DFT results

elementary step Al(CH2CHCH2)Cl* → AlCl* + CH2CHCH2* on CoAl(110) with mixed Al/Co termination by r2SCAN+rVV10//rev-vdW-DF2 (remark: the same calculation in rev-vdW-DF2 missed its lab check; the slab's lower magnetic state isn't used) -> activation barrier from the adsorbed reactant 0.13 eV
reaction in which Cl2 in water oxidizes the germanium–silicon bond of the SiGe model cluster Ge(SiH3)(OH)2-SiH3, 3 additional explicit water molecules, 1 M etchant, single-step oxidation by LC-ωPBE-D3(BJ)/SMD//B3LYP-D4 (remark: this method missed its lab check) -> Gibbs energy of the reactant complex relative to the separated reactants (25 °C) 15.8 kJ/mol, Gibbs energy of the transition state relative to the separated reactants (Ge-Cl forms, Si-Cl forms, Ge-Si breaks and Cl-Cl breaks, 25 °C) 92.4 kJ/mol, Gibbs energy of the product complex relative to the separated reactants (25 °C) -359.7 kJ/mol
OH-terminated amorphous Al2O3 (7.2 OH nm⁻²), surface O atom (bonded to 3 Al; 3.3 Å below the adsorbate-free surface's top heavy atom) beside reacted Ta(NMe2)5 (turned into C10H31N5Ta (with H from the slab, on O)), adsorbed at an areal density of 0.45/nm² by PBEsol ΔSCF on r2SCAN+rVV10 geometries (remark: its lab check passed, but had no case like this; one small patch, and a learned potential made the glass; the surface is metastable, as it has a lower form; other products may be lower) -> core-level O 1s binding energy (from the vacuum level of the adsorbate-free surface, calibrated to one measured line) 536.61 eV, core-level O 1s binding-energy shift (relative to the substrate's own line) 0.57 eV
the gas-phase reaction SiF3(NEtMe) → SiF3(NHMe) + C2H4 by transition-state theory on ωB97M(2)//PBE0-D3(BJ) (remark: not checked against measurements) -> log10 of the high-pressure rate constant in s⁻¹ (200 °C) -21.6, log10 of the high-pressure rate constant in s⁻¹ (300 °C) -15.4, log10 of the high-pressure rate constant in s⁻¹ (400 °C) -11.0
molybdenum (Im-3m, cubic), solute Cu on the (110) surface, Cu embedded in the topmost layer midway between steps, replacing one Mo, Cu–Cu spacing 8.1 Å parallel to the steps, which run along [1-11] between 11.5 Å terraces on non-reconstructed vicinal (5 4 -1) by DFT (PBEsol) (remark: converged only to about 0.04 eV) -> change in the work function from the clean surface's -0.01 eV
scission of surface-bound CNC(CH3)NCO into surface-bound CH3C(N)NC and CO on Ir(111) by harmonic transition-state theory on rev-vdW-DF2 (remark: this method missed its lab check on barriers) -> log10 of the forward rate constant in s⁻¹ (200 °C) 7.1, log10 of the forward rate constant in s⁻¹ (300 °C) 8.3, log10 of the forward rate constant in s⁻¹ (400 °C) 9.2, log10 of the backward rate constant in s⁻¹ (300 °C, per site at unit coverages) 4.1
a Si dangling bond (backed by three O) near the interface of SiO2 on the polar faces of 4H-SiC, 4.6 Å into the amorphous SiO2 from interface 1, the Si face, (0001), of 4H-SiC against SiO2, total charge 0, reaction: Si• + HF → Si-F + H by HISS + transition-state theory with a kT/h prefactor (remark: one path at one site in one model; the released atom ends up bonded, not free; an end point may not be fully relaxed; more than one step, with one saddle converged; not checked against measurements) -> log10 of the zero-point-corrected reverse rate per second (at 125 °C) -42.5, log10 of the zero-point-corrected reverse rate per second (at 400 °C) -19.6
3C-SiC (F-43m) at a substitutional Ga doping level of 7.6×10²⁰/cm³ (1.56% of C sites), neutral dopants in a periodic supercell, undoped r2SCAN lattice parameters, without SOC by TASK on r2SCAN geometries (remark: not checked against measurements) -> theoretical mean energy of the majority-spin Ga p level in the gap (above the valence band edge) 0.95 eV, theoretical bottom of the majority-spin Ga p level in the gap (above the valence band edge) 0.58 eV, theoretical top of the majority-spin Ga p level in the gap (above the valence band edge) 1.22 eV, filling of the majority-spin Ga p level in the gap 100 %, share on Ga of the majority-spin Ga p level in the gap 30 %
the reaction CH3CH2CH2CH2* → CH3CH2CH2CH* + H* on Al/Sc-terminated Al3Sc(111) by r2SCAN+rVV10//rev-vdW-DF2 (remark: the same calculation in rev-vdW-DF2 missed its lab check) -> activation barrier from the adsorbed reactant 0.95 eV
zinc blende gallium phosphide (F-43m, cubic), Cl-on-P substitution, charge +2, atom: P with 4 Ga at 2.31 to 2.39 Å, 3.9 Å from the defect by HSE06 ΔSCF on r2SCAN geometries (remark: such values missed their lab check, which had only other elements) -> core-level P 2p binding-energy shift (relative to the perfect crystal) 0.68 eV
low-density amorphous InGaZnO4 (5.53 g/cm³), O atom (bonded to 2 In and 1 Ga; 3.36 Å from the defect) at an O vacancy holding two H (charge 0; as two H on metals; the missing O was bonded to 1 In and 2 Ga; nearest metals Ga at 1.6 Å, In at 2.2 Å, Ga at 2.5 Å, Zn at 2.9 Å and Ga at 3.6 Å) by HSE06 on r2SCAN geometries (remark: such values missed their lab check; a learned potential made the glass) -> quadrupole coupling C_Q of ¹⁷O 4.95 MHz
reaction Cu(acac)2* → Cu(CH3C(O)CHC(CH2)O)(acac)* + H* on Al-terminated θ-CuAl2(001) precovered with 15.9 Al per nm², 1.83 nm² cell, acac: acetylacetonate by harmonic transition-state theory on r2SCAN+rVV10//rev-vdW-DF2 (remark: the same calculation in rev-vdW-DF2 missed its lab check on clean surfaces' barriers; may be too fast, as any rise to the separated fragments isn't counted) -> log10 of the reaction probability per collision from the gas (300 °C) 0.0
dissociation of gaseous BeF into Be and F atoms by B2GP-PLYP-D3(BJ)//ωB97X-D3(BJ) (remark: not checked against measurements) -> bond dissociation energy at 0 K 5.88 eV
cation-deficient wurtzite Zn0.67Mg0.33O with 4.17% of cation sites vacant to compensate Y on 8.33% of cation sites, fully relaxed Zn26Mg16Y4O48 supercell, one special quasi-random structure by DFT (LDA) (remark: not checked against measurements) -> lattice constant a 3.232 Å, lattice constant c 5.118 Å
clean tungsten (110) surface, reaction HfCp(NMe2)3 → C11H22HfN3* + H* (by C-H scission; HfCp(NMe2)3 = (cyclopentadienyl)tris(dimethylamido)hafnium) at a full inhibitor layer of benzenethiol (bound by PhSH → C6H5* + S* + ½ H2; 2.0 per nm²), A = 1.48 nm², P = 10 Pa by transition-state theory on optB88-vdW//r2SCAN+rVV10 (remark: not checked against measurements; a product has no bond to the surface, and might desorb; with estimated vibrations) -> log10 of the reverse rate constant in s⁻¹ (250 °C) 9.6
one Sb atom on free-standing graphene with a Stone-Wales defect by RPBE on r2SCAN+rVV10 geometries (remark: not checked against measurements) -> barrier to pass through the sheet from where it lands 6.40 eV
the gas-phase reaction Ta(NtBu)(NEt2)3 + H2O → Ta(NtBu)(NEt2)2(OH) + HNEt2 by ωB97M(2)//PBE0-D3(BJ) (remark: not checked against measurements) -> reaction enthalpy at 298 K -45.7 kJ/mol
gaseous GeMe(CF3)⁺, doublet, cation of: methyl(trifluoromethyl)germanium by ωB97X-D3(BJ) -> Hirshfeld charge on the Ge atom 0.74 e, Hirshfeld charge on the methyl ligand 0.16 e, Hirshfeld charge on the trifluoromethyl ligand 0.10 e, Hirshfeld spin population on the Ge atom 0.63, Hirshfeld spin population on the methyl ligand 0.15, Hirshfeld spin population on the trifluoromethyl ligand 0.23
(2×1)-reconstructed Ge(100) surface with each dimer capped by one OH and one H and all OH on the same side of the row, band of the Hf-Cl stretch of Cl bonded to Hf (the higher in wavenumber of 2 such; one mode per cell) at the reacting site after the step O-H* + HfCl4 → O-HfCl3* + HCl, cell covering 1.3 square nanometres by rev-vdW-DF2 (remark: not checked against measurements; the product may have lower forms) -> infrared intensity (per cell, field normal to the surface) 31 km/mol
elementary step CH3CCH2* → CH3* + CH2C* on TiN(100) with mixed N/Ti termination by RPBE//rev-vdW-DF2 (remark: not checked against measurements) -> reaction energy (each species adsorbed separately) 0.99 eV
bixbyite indium oxide, N-on-O substitution, charge-neutral paramagnetic centers with 1 unpaired electron, N_def = 1×10^20 cm^-3 by HSE06 (partly with r2SCAN force constants) + T-matrix and Boltzmann transport (remark: the same calculation in r2SCAN missed its lab check; leaves out scattering by the defect's spin or reorientation) -> lattice thermal conductivity at 200 K 20.2 W/(m K), lattice thermal conductivity at 400 K 8.92 W/(m K), lattice thermal conductivity at 600 K 6.04 W/(m K)
β-Si3N4(0001) with 6.0 NH2 and 6.0 NH per nm², Hf atom (in C6H19HfN4; bonded to 3 N, and to 2 N of the surface) of the adsorbed product of the step N-Hf(NEtMe)3* + N2H4 → N-Hf(NEtMe)2(NHNH2)* + HNEtMe (earlier: Hf(NEtMe)4 binds at N-H and loses NEtMe as HNEtMe), coverage 0.67 per nm² by PBEsol ΔSCF on r2SCAN+rVV10 geometries (remark: its lab check passed, but had no case like this; its calibration, in a metal, may not carry over; the product may have lower forms; less sure for a transition metal in a compound) -> core-level Hf 4f7/2 binding energy (from the vacuum level of the adsorbate-free surface, calibrated to one measured line) 18.85 eV
Σ83 (119)[1-10] symmetric tilt grain boundary in fluorite CoSi2 by DFT (r2SCAN) (remark: not checked against measurements; a lower structure may exist) -> grain boundary energy 1.138 J/m², excess volume per area 0.22 Å
gas-phase dissociative ionization e⁻ + Ni(EtCp)H → NiH⁺ + EtCp + 2 e⁻ by B2GP-PLYP-D3(BJ)//ωB97X-D3(BJ) (remark: not checked against measurements) -> thermochemical threshold energy at 0 K 11.23 eV
bulk solid HfF4 (C2/c), etch reaction HfF4(s) + 2 PMe3(g) → HfF4(PMe3)2(g) by HSE06-D3(BJ)//r2SCAN+rVV10 (remark: only r2SCAN+rVV10 has a lab check's verdict) -> overall reaction energy per atom removed 0.65 eV
InAs (F-43m) with 6.25% of the In atoms replaced by Sn (1.1×10²¹ cm⁻³), periodic doping, neutral charge state, lattice vectors held at pristine r2SCAN+rVV10 values, SOC off by TASK on r2SCAN geometries (remark: not checked against measurements) -> shift of the valence band edge on doping (aligned at the host's cores) -0.068 eV, spectral weight kept by the valence band edge 99 %, share of the valence band edge on Sn 1.0 %, shift of the conduction band edge on doping (aligned at the host's cores) -0.202 eV, spectral weight kept by the conduction band edge 95 %, share of the conduction band edge on Sn 5.4 %
MnO(OH)(g) dissociating to MnO(g) and OH(g) by B2GP-PLYP-D3(BJ)//ωB97X-D3(BJ) (remark: not checked against measurements) -> bond dissociation energy at 0 K 3.87 eV
clean copper (111) surface, reaction [C2H3O2]* + HfI4 → I* + [C2H3O2]HfI3* at a full inhibitor layer of acetic acid (bound by AcOH → C2H3O2* + ½ H2; 6.7 per nm²), A = 1.48 nm², P = 10 Pa by transition-state theory on rev-vdW-DF2//r2SCAN+rVV10 (remark: not checked against measurements; the top may be a constrained point on the way into the layer; with estimated vibrations) -> Arrhenius activation energy of the reaction from the adsorbed state (250 °C) 0.39 eV, log10 of the rate constant of the reaction from the adsorbed state in s⁻¹ (250 °C) 10.0, log10 of the forward rate per site in s⁻¹, ignoring the reverse reaction (250 °C) -1.3
amorphous multicomponent oxide with In, Ga and Zn cations in a mole ratio of 1:3:6, Zn atom (neighbours O at 1.92, 1.95 and 2.02 Å; H at 1.65 Å; nearest metal Zn at 2.99 Å; 1.65 Å from the defect) at an O vacancy holding one H (charge -1; as H on metal; the missing O was bonded to 1 In, 2 Ga and 1 Zn; nearest metals Ga at 1.7 Å, Ga at 1.7 Å, Zn at 1.9 Å, In at 2.6 Å and Ga at 3.2 Å) by r2SCAN ΔSCF (remark: not checked against measurements; a learned potential made the glass; metals trap two of the electrons, and in HSE06 such forms are almost never as stable as charge +1; without the cell's charged background, about 0.2 eV higher per unit of positive charge) -> core-level Zn 2p binding-energy shift (relative to its element's mean in the defect-free film) -0.01 eV
an isolated pair of neutral Y and Sb atoms, lowest electronic state found, classical scattering by the repulsive part of the potential, by centre-of-mass energy by scalar-relativistic MP2 (remark: not checked against measurements; less sure, as one determinant describes the pair poorly) -> momentum-transfer cross section (at 100 eV) 5.54 Å², momentum-transfer cross section (at 300 eV) 3.40 Å², momentum-transfer cross section (at 1000 eV) 1.87 Å², momentum-transfer cross section (at 3000 eV) 0.994 Å²
gaseous Ni(NH2)2⁺, doublet, cation of: diamidonickel by ωB97M-V//ωB97X-D3(BJ) (remark: a ground state's spin is unsure; spin-contaminated) -> electronic energy of the quartet relative to the doublet 0.06 eV
2-atom Rh cluster on bare Si0.5Ge0.5(100), with buckled dimers (p(2×2)), most stable isomer identified, with any surface reaction by HSE06+D3(BJ)//r2SCAN+rVV10 (remark: the same calculation in r2SCAN+rVV10 missed its lab check; an atom lies within the surface; includes the cost of raising sunken adatoms to the surface; it reacts with the surface, and a lower structure may well be missing; the program warned about an electronic state) -> binding energy per atom against isolated adatoms (positive if bound) 0.03 eV